DFT results

DFT-PBEsol gives O at the N position in MoHfN in P4/nmm, #129 (1 in every 8 substituted) an electronic density of states near the Fermi level (within about 0.4 eV) of 0.385 states/eV per atom. BEEF-vdW predicts that Ag at the Rh position (site 2 of 2) in Rh6HfSb in P4/mmm, #123 (1 in every 24 substituted) has an electronic density of states near the Fermi level (within about 0.4 eV) of 0.769 states/eV per atom. hybrid DFT (HSE06) predicts that Zn substituting for Co in V3Co in Pm-3n (1 in 8) has an electronic density of states near the Fermi level (within about 0.4 eV) of 0.656 states/eV per atom. hybrid DFT (HSE06) gives Mn at the Cu position (site 2 of 3) in Zn4Cu3Ti in P4/mmm, #123 (1 in every 12 substituted) an electronic density of states near the Fermi level (within about 0.4 eV) of 0.333 states/eV per atom. HSE03 predicts that neutral Ag on the Ga site (4-fold site) in Ga3AgAu4Sr2 in C222, #21 (supercell size: 30 atoms) has an electronic density of states near the Fermi level (within about 0.4 eV) of 0.361 states/eV per atom. DFT (LDA) gives neutral Ni on the Pd site in AlNiPdHf in P-6m2, #187 (supercell size: 32 atoms) an electronic density of states near the Fermi level (within about 0.4 eV) of 0.565 states/eV per atom. rMS-RPBEl predicts that neutral Al on the Ti site in Al2Ru3Ti in P4/mmm, #123 (supercell size: 24 atoms) has an electronic density of states near the Fermi level (within about 0.4 eV) of 0.663 states/eV per atom. DFT (r2SCAN) predicts that Ta at the Nb position (next to 6 Nb and 2 Ti) in Nb8Ti in I4/mmm, #139 (1 in every 24 substituted) has an electronic density of states near the Fermi level (within about 0.4 eV) of 1.407 states/eV per atom.